crystal & case & method & remark & initial-state Ga 1s binding-energy shift (relative to its element's mean in the defect-free film) [eV] & initial-state Ga 1s binding-energy shift (relative to the same atom without the defect) [eV] \\
\hline
InGaZnO$_4$ in the amorphous phase & Ga atom (bonded to 4 O; 2.38 Å from the defect) at interstitial H (charge -1; as a hydroxyl; nearest metals Ga at 2.4 Å, Zn at 2.7 Å, In at 2.7 Å, Ga at 2.9 Å and Ga at 3.0 Å) & r2SCAN & not checked against measurements; a learned potential made the glass; metals trap two of the electrons, and in HSE06 such forms are almost never as stable as charge +1; includes a lasting rearrangement of the glass; without the cell's charged background, about 0.2 eV higher per unit of positive charge; with the core hole its sign may differ & 0.08 & 0.00 \\